Calculated properties

| compound | space group | method | remark | result |
|---|---|---|---|---|
| Fe2NdSi2 (103) | I4/mmm | r2SCAN meta-GGA | - | work function 3.72 eV |
| KMoSe4Ta | Pmm2 | r²SCAN+rVV10 | - | density ρ 6.17 g/cc; E_coh 4.77 eV atom⁻¹ |
| AsFeHf | Pnma | r2SCAN meta-GGA | - | heat of formation -0.66 eV atom⁻¹ |
| GaSe3Th | R-3 | G0W0 with spin-orbit coupling | - | calculated bandgap 2.05 eV |
| Ga5Li6N7 (01-12) | R3m | r2SCAN meta-GGA | may be polar | E_surf 1.42 J m⁻² |
| NbSiTa | Pnma | r2SCAN meta-GGA | - | density ρ 10.24 g/cc; signed distance to the hull of all other phases (positive above) 57 meV/atom; E_coh 6.95 eV atom⁻¹; density of states at the Fermi energy 0.34 per eV per atom |
| S13Sc2Zr5 | P-1 | r²SCAN+rVV10 | - | net spin moment 0.00 μB per atom |
| Cu2SiSr | P6_3/mmc | r2SCAN meta-GGA | - | density ρ 5.16 g/cc; signed distance to the hull of all other phases (positive above) 4 meV/atom; E_coh 3.88 eV atom⁻¹; density of states at the Fermi energy 0.34 per eV per atom |
| BaKNbO6Sn | F-43m | HSE06 hybrid DFT | - | calculated bandgap 4.84 eV |
| Al3Co2Te8 | P-3m1 | r²SCAN+rVV10 | - | mean atomic volume 27.7 Å3/atom |
| Ca3Pt2 (101) | P4/mbm | r2SCAN meta-GGA | - | E_surf 0.88 J m⁻² |
| Zr14N19 | C2/m | r²SCAN, harmonic | - | r2SCAN wavenumber of the lowest Γ-point optical phonon (negative when imaginary) 48 cm-1; highest zone-centre mode frequency from r²SCAN, neglecting LO–TO splitting 731 cm-1; lowest cell-doubling phonon frequency (r2SCAN, negative if imaginary) 25 cm-1; frequency of the most unstable phonon mode from r2SCAN (negative, or 0 if all modes are stable) 0 cm-1; maximum phonon energy ħω_max (r²SCAN) 737 cm-1; mean phonon wavenumber at the r²SCAN level 365 cm-1 |